Computed values

With r2SCAN+U, we obtain for AlWO4 [Cmmm] (temperature: 300) a lattice thermal conductivity along the most conductive direction at 300 K (BTE, r2SCAN+U) of 31.90 W/(m·K), an orientation-averaged κ$_{ph}$ at 300 K with all elements monoisotopic (Boltzmann transport, r2SCAN with a Hubbard U correction) of 24.65 W/(m·K), a relative weight of four-phonon processes in the scattering of heat-conducting phonons at 300 K (r2SCAN+U Boltzmann transport) of 4.0 %, a Λ$_{50}$ (r2SCAN+U phonon BTE, 300 K) of 59.2 nm, an a-axis lattice thermal conductivity κ$_{lat}$ at 300 K (r2SCAN+U, phonon BTE) of 27.95 W/(m·K) and a b-axis lattice thermal conductivity κ$_{l}$ at T = 300 K from Boltzmann transport theory at the r²SCAN+U level of 13.53 W/(m·K).

With r2SCAN+U, we obtain for hexagonal TiLaSbO$_{6}$ [P6$_{3}$22, #182] (temperature: 300) a lattice thermal conductivity along the most conductive direction at 300 K (BTE, r2SCAN+U) of 7.09 W/(m·K), an orientation-averaged κ$_{ph}$ at 300 K with all elements monoisotopic (Boltzmann transport, r2SCAN with a Hubbard U correction) of 6.99 W/(m·K), a relative weight of four-phonon processes in the scattering of heat-conducting phonons at 300 K (r2SCAN+U Boltzmann transport) of 3.6 %, a Λ$_{50}$ (r2SCAN+U phonon BTE, 300 K) of 38.2 nm, an a-axis lattice thermal conductivity κ$_{lat}$ at 300 K (r2SCAN+U, phonon BTE) of 7.09 W/(m·K) and a b-axis lattice thermal conductivity κ$_{l}$ at T = 300 K from Boltzmann transport theory at the r²SCAN+U level of 7.09 W/(m·K).

With r2SCAN+U, we obtain for MgNiO2 [I41/amd] (temperature: 300) (remark: without scattering by spins) a lattice thermal conductivity along the most conductive direction at 300 K (BTE, r2SCAN+U) of 37.62 W/(m·K), an orientation-averaged κ$_{ph}$ at 300 K with all elements monoisotopic (Boltzmann transport, r2SCAN with a Hubbard U correction) of 38.04 W/(m·K), an a-axis lattice thermal conductivity κ$_{lat}$ at 300 K (r2SCAN+U, phonon BTE) of 37.62 W/(m·K), a b-axis lattice thermal conductivity κ$_{l}$ at T = 300 K from Boltzmann transport theory at the r²SCAN+U level of 37.62 W/(m·K) and a κ$_{ph}$ ∥ c (300 K, BTE, r2SCAN with Hubbard U) of 35.74 W/(m·K).

With r2SCAN+U, we obtain for rhombohedral NiMg$_{4}$O$_{5}$ [R-3m, #166] (temperature: 300) (remark: without scattering by spins) a lattice thermal conductivity along the most conductive direction at 300 K (BTE, r2SCAN+U) of 24.90 W/(m·K), an orientation-averaged κ$_{ph}$ at 300 K with all elements monoisotopic (Boltzmann transport, r2SCAN with a Hubbard U correction) of 22.66 W/(m·K), an a-axis lattice thermal conductivity κ$_{lat}$ at 300 K (r2SCAN+U, phonon BTE) of 24.90 W/(m·K), a b-axis lattice thermal conductivity κ$_{l}$ at T = 300 K from Boltzmann transport theory at the r²SCAN+U level of 24.90 W/(m·K) and a κ$_{ph}$ ∥ c (300 K, BTE, r2SCAN with Hubbard U) of 12.46 W/(m·K).

With r2SCAN+U, we obtain for tetragonal VSbO$_{4}$ [I4$_{1}$md, #109] (temperature: 300, grain: 50) (remark: without scattering by spins) a lattice thermal conductivity along the most conductive direction at 300 K (BTE, r2SCAN+U) of 37.28 W/(m·K), an orientation-averaged κ$_{ph}$ at 300 K with all elements monoisotopic (Boltzmann transport, r2SCAN with a Hubbard U correction) of 33.35 W/(m·K), an a-axis lattice thermal conductivity κ$_{lat}$ at 300 K (r2SCAN+U, phonon BTE) of 31.07 W/(m·K), a b-axis lattice thermal conductivity κ$_{l}$ at T = 300 K from Boltzmann transport theory at the r²SCAN+U level of 31.07 W/(m·K) and a κ$_{ph}$ ∥ c (300 K, BTE, r2SCAN with Hubbard U) of 37.28 W/(m·K).

With r2SCAN+U, we obtain for orthorhombic Fe$_{2}$OF$_{3}$ [Amm2, #38] (temperature: 300, grain: 50) (remark: without scattering by spins) a lattice thermal conductivity along the most conductive direction at 300 K (BTE, r2SCAN+U) of 7.96 W/(m·K), an orientation-averaged κ$_{ph}$ at 300 K with all elements monoisotopic (Boltzmann transport, r2SCAN with a Hubbard U correction) of 6.48 W/(m·K), an a-axis lattice thermal conductivity κ$_{lat}$ at 300 K (r2SCAN+U, phonon BTE) of 7.96 W/(m·K), a b-axis lattice thermal conductivity κ$_{l}$ at T = 300 K from Boltzmann transport theory at the r²SCAN+U level of 5.67 W/(m·K) and a κ$_{ph}$ ∥ c (300 K, BTE, r2SCAN with Hubbard U) of 5.77 W/(m·K).

Calculations on orthorhombic Pd$_{2}$CuO$_{3}$ [Cccm, #66] (temperature: 300) with r2SCAN+U (remark: without scattering by spins) yield a lattice thermal conductivity along the most conductive direction at 300 K (BTE, r2SCAN+U) of 59.56 W/(m·K), an orientation-averaged κ$_{ph}$ at 300 K with all elements monoisotopic (Boltzmann transport, r2SCAN with a Hubbard U correction) of 58.51 W/(m·K), an a-axis lattice thermal conductivity κ$_{lat}$ at 300 K (r2SCAN+U, phonon BTE) of 59.56 W/(m·K), a b-axis lattice thermal conductivity κ$_{l}$ at T = 300 K from Boltzmann transport theory at the r²SCAN+U level of 46.92 W/(m·K) and a κ$_{ph}$ ∥ c (300 K, BTE, r2SCAN with Hubbard U) of 57.58 W/(m·K).

Calculations on rhombohedral Ni$_{2}$Ba$_{3}$O$_{6}$ [R-3c, #167] (temperature: 300) with r2SCAN+U (remark: without scattering by spins) yield a lattice thermal conductivity along the most conductive direction at 300 K (BTE, r2SCAN+U) of 3.30 W/(m·K), an orientation-averaged κ$_{ph}$ at 300 K with all elements monoisotopic (Boltzmann transport, r2SCAN with a Hubbard U correction) of 3.19 W/(m·K), an a-axis lattice thermal conductivity κ$_{lat}$ at 300 K (r2SCAN+U, phonon BTE) of 3.11 W/(m·K), a b-axis lattice thermal conductivity κ$_{l}$ at T = 300 K from Boltzmann transport theory at the r²SCAN+U level of 3.11 W/(m·K) and a κ$_{ph}$ ∥ c (300 K, BTE, r2SCAN with Hubbard U) of 3.30 W/(m·K).

With r2SCAN+U, we obtain for rhombohedral NiZnO$_{3}$ [R-3, #148] (temperature: 300) a lattice thermal conductivity along the most conductive direction at 300 K (BTE, r2SCAN+U) of 14.66 W/(m·K), an orientation-averaged κ$_{ph}$ at 300 K with all elements monoisotopic (Boltzmann transport, r2SCAN with a Hubbard U correction) of 13.19 W/(m·K), a relative weight of four-phonon processes in the scattering of heat-conducting phonons at 300 K (r2SCAN+U Boltzmann transport) of 10.0 %, a Λ$_{50}$ (r2SCAN+U phonon BTE, 300 K) of 59.7 nm, an a-axis lattice thermal conductivity κ$_{lat}$ at 300 K (r2SCAN+U, phonon BTE) of 14.66 W/(m·K) and a b-axis lattice thermal conductivity κ$_{l}$ at T = 300 K from Boltzmann transport theory at the r²SCAN+U level of 14.66 W/(m·K).

With r2SCAN+U, we obtain for MoBO3 [R-3c] (temperature: 300) (remark: without scattering by spins) a lattice thermal conductivity along the most conductive direction at 300 K (BTE, r2SCAN+U) of 39.14 W/(m·K), an orientation-averaged κ$_{ph}$ at 300 K with all elements monoisotopic (Boltzmann transport, r2SCAN with a Hubbard U correction) of 40.62 W/(m·K), an a-axis lattice thermal conductivity κ$_{lat}$ at 300 K (r2SCAN+U, phonon BTE) of 39.14 W/(m·K), a b-axis lattice thermal conductivity κ$_{l}$ at T = 300 K from Boltzmann transport theory at the r²SCAN+U level of 39.14 W/(m·K) and a κ$_{ph}$ ∥ c (300 K, BTE, r2SCAN with Hubbard U) of 34.44 W/(m·K).

Calculations on monoclinic MoLu$_{2}$O$_{6}$ [C2/c, #15] (temperature: 300) with r2SCAN+U yield a lattice thermal conductivity along the most conductive direction at 300 K (BTE, r2SCAN+U) of 3.29 W/(m·K), an orientation-averaged κ$_{ph}$ at 300 K with all elements monoisotopic (Boltzmann transport, r2SCAN with a Hubbard U correction) of 2.73 W/(m·K), a relative weight of four-phonon processes in the scattering of heat-conducting phonons at 300 K (r2SCAN+U Boltzmann transport) of 7.2 %, a Λ$_{50}$ (r2SCAN+U phonon BTE, 300 K) of 20.8 nm, an a-axis lattice thermal conductivity κ$_{lat}$ at 300 K (r2SCAN+U, phonon BTE) of 2.55 W/(m·K) and a b-axis lattice thermal conductivity κ$_{l}$ at T = 300 K from Boltzmann transport theory at the r²SCAN+U level of 2.36 W/(m·K).

Calculations on Mg3Ni4O8 [R-3m] (temperature: 300) with r2SCAN+U (remark: without scattering by spins) yield a lattice thermal conductivity along the most conductive direction at 300 K (BTE, r2SCAN+U) of 14.69 W/(m·K), an orientation-averaged κ$_{ph}$ at 300 K with all elements monoisotopic (Boltzmann transport, r2SCAN with a Hubbard U correction) of 14.89 W/(m·K), an a-axis lattice thermal conductivity κ$_{lat}$ at 300 K (r2SCAN+U, phonon BTE) of 14.69 W/(m·K), a b-axis lattice thermal conductivity κ$_{l}$ at T = 300 K from Boltzmann transport theory at the r²SCAN+U level of 14.69 W/(m·K) and a κ$_{ph}$ ∥ c (300 K, BTE, r2SCAN with Hubbard U) of 14.11 W/(m·K).